Calculated properties

With LDA, we obtain for TiPdSi2 in Pmc2_1, no. 26 an electronic density of states near the Fermi level (within about 0.2 eV) of 0.435 states/eV per atom.
Calculations on Mo3Se4 in R-3m, no. 166 with LDA yield an electronic density of states near the Fermi level (within about 0.2 eV) of 0.589 states/eV per atom.
Calculations on a (110)-oriented Heusler LiAg2Sn surface (6.9 Å thick film) with PBEsol yield an electronic density of states near the Fermi level (within about 0.2 eV) of 0.396 states/eV per atom.
With PBEsol, we obtain for a (0001)-oriented CrSn2 surface in P6_222, no. 180 (5.0 Å thick film) an electronic density of states near the Fermi level (within about 0.2 eV) of 0.636 states/eV per atom, an electron spin polarization in an energy window around EF of -1.17 % and a maximum site-projected spin moment of 3.264 Bohr magnetons.
With PBEsol, we obtain for a (110)-oriented RhPd surface in P4/mmm, no. 123 (7.7 Å thick film) an electronic density of states near the Fermi level (within about 0.2 eV) of 1.823 states/eV per atom.
With r²SCAN, we obtain for a (010)-oriented TiTaAl4 surface in Amm2, no. 38 (7.7 Å thick film) an electronic density of states near the Fermi level (within about 0.2 eV) of 0.441 states/eV per atom.
With rev-vdW-DF2, we obtain for a 2D sheet of tantalum disulphide in R-3m, no. 166 (thickness of 4 layers) an electronic density of states near the Fermi level (within about 0.2 eV) of 0.487 states/eV per atom.
With PBE, we obtain for HfNbC2 in R-3m an electronic density of states near the Fermi level (within about 0.2 eV) of 0.323 states/eV per atom and an average electron speed at the Fermi level of 6.288 10⁵ m/s.
With PBEsol, we obtain for a (110)-oriented Fe2RhCo surface in Fm-3m, no. 225 (6.1 Å thick film) an electronic density of states near the Fermi level (within about 0.2 eV) of 0.777 states/eV per atom, an electron spin polarization in an energy window around EF of -56.79 % and a maximum site-projected spin moment of 2.996 Bohr magnetons.
Calculations on CuAl5 in Cmmm with PBEsol yield an electronic density of states near the Fermi level (within about 0.2 eV) of 0.369 states/eV per atom.
Calculations on a (100)-oriented NbMo2 surface in Fmmm, no. 69 (6.3 Å thick film) with LDA yield an electronic density of states near the Fermi level (within about 0.2 eV) of 1.362 states/eV per atom.
Calculations on the (11-20) surface of Mo3CrN4 in P-6m2 (5.6 Å film) with r²SCAN (remark: doubtful) yield an electronic density of states near the Fermi level (within about 0.2 eV) of 0.522 states/eV per atom.
With LDA, we obtain for a 2D sheet of iron dichloride in R-3m, no. 166 (thickness of 3 layers) an electronic density of states near the Fermi level (within about 0.2 eV) of 0.805 states/eV per atom, an electron spin polarization in an energy window around EF of -100 % and a maximum site-projected spin moment of 3.603 Bohr magnetons.
With PBEsol, we obtain for a (110)-oriented Mn2IrAu surface in P4/mmm, no. 123 (5.9 Å thick film) (remark: not the ground state) an electronic density of states near the Fermi level (within about 0.2 eV) of 1.076 states/eV per atom, an electron spin polarization in an energy window around EF of 16.48 % and a maximum site-projected spin moment of 3.787 Bohr magnetons.
With r²SCAN, we obtain for a (100)-oriented Ru2Si surface in Pnma, no. 62 (5.2 Å thick film) an electronic density of states near the Fermi level (within about 0.2 eV) of 0.943 states/eV per atom.
Calculations on the (0001) surface of Co3Ru in P63/mmc (6.0 Å film) with r²SCAN yield an electronic density of states near the Fermi level (within about 0.2 eV) of 1.045 states/eV per atom, an electron spin polarization in an energy window around EF of -42.01 % and a maximum site-projected spin moment of 1.869 Bohr magnetons.
Calculations on Ni2In3 in P-3m1 with PBEsol yield an electronic density of states near the Fermi level (within about 0.2 eV) of 0.330 states/eV per atom.
Calculations on a 2D sheet of titanium(IV) telluride in R3m, no. 160 (1L nanosheet) with PBE+SOC yield an electronic density of states near the Fermi level (within about 0.2 eV) of 0.372 states/eV per atom.
Calculations on a (100)-oriented Ti2Mo2CN surface in I-4m2, no. 119 (6.3 Å thick film) with PBEsol yield an electronic density of states near the Fermi level (within about 0.2 eV) of 0.806 states/eV per atom.
With PBE, we obtain for the (001) surface of Cu3Al2 in C2/m (8.6 Å film) an electronic density of states near the Fermi level (within about 0.2 eV) of 0.335 states/eV per atom.
With PBE, we obtain for a (001)-oriented γ-lithium iron dioxide surface (6.3 Å thick film) (remark: not the ground state) an electronic density of states near the Fermi level (within about 0.2 eV) of 0.391 states/eV per atom, an electron spin polarization in an energy window around EF of -31.63 % and a maximum site-projected spin moment of 3.577 Bohr magnetons.
Calculations on a (11-20)-oriented Hf2Zr2CN3 surface in P-3m1, no. 164 (7.9 Å thick film) with PBEsol yield an electronic density of states near the Fermi level (within about 0.2 eV) of 0.559 states/eV per atom.
With PBEsol, we obtain for the (001) surface of CrB-type SrSi in Cmcm (8.1 Å film) an electronic density of states near the Fermi level (within about 0.2 eV) of 0.640 states/eV per atom.
Calculations on the (110) surface of PtNiZn2 in Pmmm (6.4 Å film) with vdW-DF-cx yield an electronic density of states near the Fermi level (within about 0.2 eV) of 0.490 states/eV per atom.
With PBE+D3, we obtain for ordered In0.5Ga0.5As0.5Sb0.5 in P3m1, no. 156 an electronic density of states near the Fermi level (within about 0.2 eV) of 0.103 states/eV per atom.
Calculations on the (001) surface of MnTe2 in Pa-3 (13.4 Å film) with PBE yield an electronic density of states near the Fermi level (within about 0.2 eV) of 0.564 states/eV per atom, an electron spin polarization in an energy window around EF of 5.68 % and a maximum site-projected spin moment of 3.486 Bohr magnetons.
Calculations on a (100)-oriented NbWSi4 surface in C2/m, no. 12 (4.0 Å thick film) with rev-vdW-DF2 yield an electronic density of states near the Fermi level (within about 0.2 eV) of 0.919 states/eV per atom.
Calculations on a (11-20)-oriented delafossite PdCoO2 surface (5.7 Å thick film) with PBEsol yield an electronic density of states near the Fermi level (within about 0.2 eV) of 0.726 states/eV per atom.
With LDA, we obtain for the (100) surface of VMoC in I-4m2 (8.3 Å film) an electronic density of states near the Fermi level (within about 0.2 eV) of 0.916 states/eV per atom.
Calculations on white tin (elemental tin) with RPBE yield an electronic density of states near the Fermi level (within about 0.2 eV) of 0.520 states/eV per atom and an average electron speed at the Fermi level of 12.10 10⁵ m/s.
Calculations on hcp elemental magnesium with PBE (remark: doubtful: the k-mesh, or the interpolation on it, may be too coarse) yield an electronic density of states near the Fermi level (within about 0.2 eV) of 0.427 states/eV per atom.
With PBE, we obtain for a (010)-oriented CSi2 surface in C2/m, no. 12 (4.8 Å thick film) an electronic density of states near the Fermi level (within about 0.2 eV) of 0.377 states/eV per atom.